Simulation summary

crystal  system  functional  remark  Bader effective charge of palladium in the ground state [e]  final-state Bader charge of Pd, including the core-hole charge [e]
bare Pd(111)  surface Pd atom (bonded to H and 9 Pd; level with the adsorbate-free surface's top heavy atom; one of 3 alike) beside the adsorbed product of the step H2O → OH* + H* (H2O dissociates at a bond to H), coverage 0.95 per nm²  r2SCAN on r2SCAN+rVV10 geometries  the product may have lower forms  0.01  0.19